DFT results

With r2SCAN, we obtain for Ti₄TaC₄ (I4/m) an a of 6.917 Å and a lattice parameter c of 4.304 Å.

Calculations on Mg₄Au₃As (R-3m) with PBEsol yield an a of 4.631 Å, a lattice parameter c of 22.95 Å, a mass per unit volume of 8.918 g/cm^3, a mean distance to the closest neighbouring atom of 2.800 Å and a minimum distance between any two atoms of 2.763 Å.